Computed values

1. monoclinic HfO2 in P21/c, Sn on Hf's site next to Zr on Hf's site: HSE06 metastable transition level above valence band (0/-1) 4.74 eV, metastable transition level below conduction band (0/-1) 0.94 eV, metastable transition level above valence band (-1/-2) 4.28 eV, metastable transition level below conduction band (-1/-2) 1.40 eV